Computed values

1. the gas-phase abstraction Rh(MeCp)(chd) + H → Rh(cyclo[CH2CHCHCHCHCH])(MeCp) + H2, chd: 1,3-cyclohexadiene: PW6B95-D3(BJ)//ωB97X-D3(BJ) (remark: the same calculation in ωB97M-V missed its lab check on activation energies) activation enthalpy at 298 K (from separated reactants, doublet path) -0.6 kJ/mol
2. near-interfacial V_O in an amorphous La₂O₃/SiO₂ bilayer, both layers amorphous, 6.1 Å into the amorphous La2O3 from interface 1, total charge +2, reaction: H in the O vacancy + H on a nearby anion → the vacancy + H2: r2SCAN (remark: one path at one site in one model; the end is hardly a minimum; not checked against measurements) reverse barrier 0.01 eV, reaction energy (final less initial state) 1.08 eV
3. B substituting for Si near the interface of SiO₂ on Si₃N₄, 0.8 Å from interface 2 in a-SiO₂, coordinated by 1 N and 3 O: HSE06 (remark: one site in one model; shallow levels aren't counted) stable charge with the Fermi level at the VBM of amorphous Si3N4 0.00 e, stable charge with the Fermi level at the CBM of amorphous Si3N4 -1 e
4. the aqueous cleavage of the Si-O bond of Si(OH)3-OGe(OH)3 (a cluster model of SiGe's oxide) by two HF, 3 further explicit waters, etchant at 1 mol/L, its parts already together, associative path: r2SCAN-D4/SMD//B3LYP-D4 (remark: this method missed its lab check; the change with temperature is unreliable; a lower path may exist) log10 of the Eyring rate per bond in s⁻¹ (80 °C, 1 mol/L of preassociated etchant) 4.5
5. (0001) face of beta-Si₃N₄ carrying 6.0 NH₂ sites and 6.0 NH sites per nm², gain peak (mostly the symmetric C-H stretch of CH3 bonded to C) in the infrared difference spectrum (after less before, reacting groups only, field normal to the surface, 20 cm-1 line width) of the step N-H* + Mo(NtBu)2(NMe2)2 → N-Mo(NtBu)2(NMe2)* + HNMe2, 1.5 nm² per periodic cell: r2SCAN+rVV10 (remark: such values missed their lab check in r2SCAN+rVV10; the product may have lower forms) harmonic wavenumber 3011 cm-1
6. the reaction Ni(CH3N(CH3)CH2C(CH3)O)(dmap)* → Ni(dmap)* + CH3N(CH3)CH2C(CH3)O* on Al-terminated Ni2Al3(10-11), dmap: 1-dimethylamino-2-propoxide: harmonic transition-state theory on optB88-vdW//rev-vdW-DF2 (remark: the same calculation in rev-vdW-DF2 missed its lab check on barriers) log10 of the backward rate constant in s⁻¹ (300 °C, per site at unit coverages) -3.8
7. GaN (P63mc) with Sn on 6.25% of the N sites (2.7×10²¹ cm⁻³), periodic array of neutral dopants, at the undoped r2SCAN lattice, no spin-orbit coupling: TASK on r2SCAN geometries (remark: not checked against measurements) calculated mean energy of the lowest minority-spin impurity band in the gap (above the valence band edge) 1.09 eV, calculated bottom of the lowest minority-spin impurity band in the gap (above the valence band edge) 0.50 eV, calculated top of the lowest minority-spin impurity band in the gap (above the valence band edge) 1.38 eV, filling of the lowest minority-spin impurity band in the gap 100 %, share on Sn of the lowest minority-spin impurity band in the gap 35 %, share on Sn's neighbors of the lowest minority-spin impurity band in the gap 31 %
8. orthorhombic diantimony trisulfide, antimony-site silver, 4c site, 6-fold coordinated by sulfur, average site–S distance 2.84 Å: HSE06 (remark: less sure for a partly filled d or f shell; a charge may not be stable) transition level above valence band (+2/+1) 0.18 eV, transition level below conduction band (+2/+1) 1.65 eV, transition level above valence band (+1/0) 0.27 eV, transition level below conduction band (+1/0) 1.56 eV
9. amorphous In-Ga-Zn-O (In:Ga:Zn = 1:2:1), Zn atom (with a share of the trapped electrons; neighbours O at 2.00, 2.06 and 2.16 Å; nearest metal Zn at 2.53 Å; 6.23 Å from the defect) at interstitial H (charge -1; as a hydroxyl; nearest metals Ga at 2.5 Å, In at 2.7 Å, In at 3.0 Å, Ga at 3.1 Å and Zn at 3.1 Å): HSE06 on r2SCAN geometries (remark: such values missed their lab check; a learned potential made the glass; it may ionize in a larger cell; metals trap two of the electrons, and in HSE06 such forms are almost never as stable as charge +1) quadrupole coupling C_Q of ⁶⁷Zn 19.9 MHz, field-gradient asymmetry η 0.87
10. a Ga dangling bond (backed by three N) with added NH2 near the interface of SiO2 on the polar faces of GaN, 0.7 Å into the GaN from interface 1, the Ga face, (0001), of GaN against SiO2: r2SCAN (remark: one site in one model; the site was built around H, so may be tight; a lower structure may be missing; its depth differs with its charge; not checked against measurements) binding energy (positive if bound) relative to a free NH2 radical (charge +1 before and after) 1.69 eV
11. a (001) superlattice of perovskite SrTiO3 and SrHfO3, 1 and 3 cation planes in turn, stress-free, space group Pc, pseudocubic axes a ≤ b: LDA (remark: not checked against measurements; the cell is polar, so this may be a frozen ferroelectric's response; omits the quantum motion that keeps real SrTiO3 non-polar) ionic polarization from formal charges 6.8 μC/cm²
12. a shorted capacitor of wurtzite Al0.67Sc0.33N (0001) between Mo(110) electrodes, 8 cation planes thick, ordered alloy with zigzag chains of the rarer cation, bcc Mo strained to fit the film, single domain, with Y in place of all the outermost cations at its top interface, polarized away from the top interface: LDA on r2SCAN+rVV10 geometries (remark: not checked against measurements; carriers spilled into the film in r2SCAN+rVV10, so barriers and fields reflect a pinned band edge, not the interface) shift of the top interface's electron barrier from the stoichiometric interface's -1.27 eV
13. a bilayer of SnSSe (Se-Sn-S from the bottom) on ZrSe2 in AbC BaC stacking, sites lettered from the bottom, anions in capitals, strained to a common lattice: optB86b-vdW (remark: not checked against measurements; sensitive to the choice of valence shells) energy relative to AbC AcB stacking 18.90 meV per unit cell, interlayer spacing between the facing atomic planes 3.114 Å
14. wurtzite gallium mononitride, interstitial aluminum, net charge +3 e: PBEsol (partly with r2SCAN force constants) + T-matrix (remark: not checked against measurements; the defect's scattering is probably a little low; a charged defect's resonance can depend on the cell's size) lowest resonant phonon-scattering frequency (sharp or broad, from the scattering phase shifts) 3.1 THz
15. cubic yttrium sesquioxide (space group Ia3̄), yttrium-site bismuth, charge -2, on the Y site with 6 O at 2.25 to 2.33 Å, atom: O with 3 Y at 2.13 to 2.23 Å, 3.4 Å from the defect: r2SCAN Bader charge of O (ground state) -1.43 e, change in the Bader charge of O (from the perfect crystal) 0.04 e
16. vacant O site near the interface of SiO₂ on 4H-SiC (0001) and (000-1), 3.1 Å into the amorphous SiO2 from interface 1, the Si face, (0001), of 4H-SiC against SiO2, total charge 0, reaction: Si-Si + NH3 → Si-NH2 + H-Si: r2SCAN + harmonic transition-state theory (remark: one path at one site in one model; the bonds that change differ from those named; an end point may not be fully relaxed; the reactants have a lower arrangement; only H's modes are counted, with one too many at the saddle; no tunnelling; not checked against measurements) kinetic isotope effect on the forward rate, hydrogen over deuterium (at 125 °C) 1.5, kinetic isotope effect on the forward rate, hydrogen over deuterium (at 400 °C) 1.2
17. TiTaN₂ (space group I4₁/amd), bound H–vacancy pair, with the vacancy on the N site,: r2SCAN+rVV10 on rescaled r2SCAN geometries (remark: not checked against measurements; the real crystal is probably full of vacancies, unlike this ideal one) log10 of the vacancies per host atom needed to trap half of the H (100 °C) -33.3, log10 of the vacancies per host atom needed to trap half of the H (400 °C) -18.6, log10 of the vacancies per host atom needed to trap half of the H (800 °C) -11.8
18. amorphous In-Ga-Zn-O (In:Ga:Zn = 3:2:1), In atom (neighbours O at 2.11, 2.16, 2.17, 2.23, 2.39 and 2.41 Å; nearest metal Ga at 3.06 Å; 3.08 Å from the defect) at interstitial H (charge +1; as a hydroxyl; nearest metals Ga at 2.5 Å, In at 2.6 Å, In at 2.8 Å, In at 3.1 Å and In at 3.3 Å): r2SCAN (remark: not checked against measurements; a learned potential made the glass; without the cell's charged background, about 0.2 eV higher per unit of positive charge; with the core hole its sign may differ) initial-state In 1s binding-energy shift (relative to its element's mean in the defect-free film) 0.70 eV, initial-state In 1s binding-energy shift (relative to the same atom without the defect) 0.38 eV
19. bare GaSb(110), reaction GaCl3(g) → GaCl2* + Cl* (dissociative adsorption; GaCl2 goes to the Sb atom and Cl to the Ga atom) at two bonded surface atoms (bare Ga and bare Sb), in-plane supercell area 1.58 nm²: transition-state theory on r2SCAN+rVV10 (remark: this method missed its lab check on barriers) log10 of the rate constant of crossing the barrier in s⁻¹ (from the adsorbed state, 400 °C) 6.4, log10 of the rate constant of crossing the barrier in s⁻¹ (from the adsorbed state, 550 °C) 7.6, log10 of the rate constant of crossing the barrier in s⁻¹ (from the adsorbed state, 700 °C) 8.4
20. tungsten monocarbide (space group P6̄m2), Rh impurity, chemical-potential range limited by precipitation of the pure elements or by vacancies forming spontaneously, without other compounds as competing phases: optB86b-vdW on r2SCAN geometries (remark: not checked against measurements) equilibrium activation energy of diffusion as an interstitial, from its most stable site (W-rich) 9.41 eV, equilibrium activation energy of diffusion as an interstitial, from its most stable site (C-rich) 9.90 eV
21. lone calcium atom on a free-standing one-layer 1T-PtSe₂ membrane with two Se vacancies, one in each face and as near each other as possible: rev-vdW-DF2 on r2SCAN+rVV10 geometries (remark: the same calculation in r2SCAN+rVV10 missed its lab check) binding energy (at its deepest site, against the free atom, positive if bound) 4.53 eV, energy relative to the free atom (at the transition state for passing through) -3.17 eV, energy relative to an adatom on the pristine sheet (at its deepest site) -2.10 eV, energy relative to an adatom on the pristine sheet (at the transition state for passing through) -0.75 eV
22. the reaction IrCp(CO)2* → Ir(CO)2* + (Cp)* on Ir(211) precovered with 7.7 NH per nm², 1.82 nm² cell: harmonic transition-state theory on rev-vdW-DF2 (remark: this method missed its lab check on clean surfaces' barriers; the barrier may be too high, as the path starts above the reactants' lowest state; may be too fast, as any rise to the separated fragments isn't counted) log10 of the forward rate constant in s⁻¹ (200 °C) 8.5, log10 of the forward rate constant in s⁻¹ (300 °C) 9.4, log10 of the forward rate constant in s⁻¹ (400 °C) 10.0, log10 of the reaction probability per collision from the gas (300 °C, if the layer doesn't block it) 0.0
23. zinc-blende ZnS (space group F-43m), Sb on Zn's site: r2SCAN with HSE06 band edges (remark: such peaks were too low in GaN) emission peak if radiative (hole capture at charge 0) 1.60 eV
24. clean monoclinic ZrO₂(1̄11), ordered monolayer of the carboxylic acid C12H24O3 (R-COOH → RCOO* + H*, R = 11-hydroxyundecyl, H* on a surface anion), 2.25 × 10¹⁴ molecules/cm², 1 per cell: r2SCAN+rVV10 on rev-vdW-DF2 geometries (remark: this kind of calculation missed its lab check; such changes were mostly too negative) change in work function on coating (the step in the vacuum level, with no band bending) -1.99 eV
25. amorphous In-Ga mixed oxide with a molar In-to-Ga ratio of 2:1, O atom (bonded to 3 In and 1 Ga at 1.88 to 2.30 Å), sample 5, generated by quenching, no defect introduced: HSE06 on r2SCAN geometries (remark: such values missed their lab check; a learned potential made the glass) quadrupole coupling C_Q of ¹⁷O 2.11 MHz
26. H_i near the SiO₂/Si₀.₇₅Ge₀.₂₅(110) interface, Si₀.₇₅Ge₀.₂₅ coherently strained to Si, in Si₀.₇₅Ge₀.₂₅, 0.2 Å from interface 1, bonds to 1 Si in charge state +1, to 1 Si in charge state -1: HSE06 (remark: one site in one model; one charge is only metastable; its rebonding leaves an atom further out short of a bond; this method missed its lab check) transition level above valence band of Si0.75Ge0.25 (+1/0) 1.03 eV, transition level below conduction band of Si0.75Ge0.25 (+1/0) -0.13 eV, transition level above valence band of amorphous SiO2 (+1/0) 4.84 eV, transition level below conduction band of amorphous SiO2 (+1/0) 2.63 eV
27. amorphous Y2Si2O7, one Ne atom: rev-vdW-DF2 on r2SCAN+rVV10 geometries (remark: not checked against measurements; a learned potential made the glass) barrier to permeation (highest point of the easiest path through the glass, relative to the free gas, median over 5 cells) 2.12 eV, barrier to diffusion (highest point of the easiest path through the glass, relative to the lowest site, median over 5 cells) 2.01 eV
28. NbSi₂(101̄2) surface reaction CH₄* → CH₃* + H* (Si-terminated slab, 15.6 at./nm² of preadsorbed Si), slab cell with a surface area of 1.53 nm²: rev-vdW-DF2 (remark: this method missed its lab check on clean surfaces' barriers; the layer has a lower arrangement that the search missed; the layer is metastable) energy of the transition state relative to the gas-phase reactant 1.72 eV, energy of the transition state less that on the clean surface, both relative to the gas 0.75 eV
29. Al(Me-amd)(CH3)2 adsorbed on Al/Cu-terminated θ-CuAl2(101), Me-amd: N,N'-dimethylacetamidinate: rev-vdW-DF2 (remark: this method missed its lab check) adsorption energy (negative if bound) -1.37 eV, formation energy (against Al(s), CH4(g), NH3(g) and H2(g)) 3.22 eV
30. Si(OEt)4 adsorbed on bare TiN(111), ending in Ti, coverage 0.68 per nm², reacted: split into SiC6H15O3 (on Ti) and C2H5O (on Ti), 1 Si-O bond opened: r2SCAN+rVV10 (remark: this method missed its lab check; the slab's magnetism is unchecked; the slab's magnetism is probably much exaggerated; other products may be lower) reactive adsorption energy from the gas (negative if exothermic) -4.39 eV
31. bare Rh(111) substrate, ordered monolayer of the thiol C6H5F9S (R-SH → RS* + ½ H2, R = 1H,1H,2H,2H-perfluorohexyl), 2.3 × 10¹⁴ molecules/cm², 1 per cell: rev-vdW-DF2 (remark: this kind of calculation missed its lab check) monolayer thickness (from the uncoated surface's top atom to the molecules', not counting H) 7.2 Å
32. aluminium antimonide (space group F4̄3m), aluminum-site barium: HSE06 (remark: not converged with the cell's size; spin-orbit coupling matters here, and is left out; not checked against measurements) transition level above valence band (+1/0) 0.36 eV, transition level below conduction band (+1/0) 1.40 eV